Compound	Symmetry	Method	ΔH$_f$ [eV/atom]	expt.
MgBeSi2As4	I-4	r²SCAN	-0.31	-
Rh7CuGe8	Cm	r²SCAN	-0.50	-
intermetallic RuIrCu$_2$	#164	r²SCAN	0.10	-
InOF (indium oxyfluoride)	#59	optB86b-vdW	-2.08	-
LaSb$_3$S$_6$	#14	r²SCAN	-0.85	-
Cs$_2$TeSe$_2$	#36	r2SCAN+rVV10	-1.04	-
radium barium oxide (Ra$_7$Ba$_{25}$O$_{32}$)	#221	r²SCAN	-2.70	-
yttrium indium oxide (YIn$_7$O$_{12}$)	#146	r²SCAN	-2.07	-
yttrium niobium germanide (Y$_2$Nb$_3$Ge$_4$)	#62	r²SCAN	-0.82	-
Ta3Mo3N4	P4mm	r²SCAN	-0.86	-
intermetallic Pt$_4$CuAl	#10	r²SCAN	-0.48	-
intermetallic Ti$_5$Al$_{11}$	#12	r²SCAN	-0.42	-
manganese cobalt carbide (MnCoC)	#14	r²SCAN	0.07	-
LiCuCdGeS$_4$	#33	r²SCAN	-0.74	-
beryllium scandium telluride (BeSc$_2$Te$_4$)	#227	r2SCAN+rVV10	-1.12	-
potassium titanium tungsten sulfide (K$_{12}$Ti$_{11}$WS$_{30}$)	#1	r2SCANh	-1.52	-
Ti2AuN MAX phase	-	r²SCAN	-1.23	-
Be$_2$SnGeP$_4$	#82	r²SCAN	-0.31	-
barium strontium oxide (Ba$_6$Sr$_{21}$O$_{26}$)	#225	r²SCAN	-2.83	-
LiOH·H$_2$O	#20	r2SCAN+rVV10	-1.38	LiOH(H2O) (C2/m): formation enthalpy -188.77 kcal/mol, or -1.3643 eV/atom (single crystal, 298 K)
yttrium titanium oxide (YTi$_3$O$_6$)	#2	r²SCAN	-3.29	-
nickel aluminum selenide (Ni$_4$Al$_7$Se$_2$)	#164	r²SCAN	-0.61	-
nickel tin selenide (Ni$_2$SnSe$_3$)	#4	r²SCAN	-0.28	-
SnH$_6$C$_2$P$_2$O$_6$	#173	optB86b-vdW	-1.18	-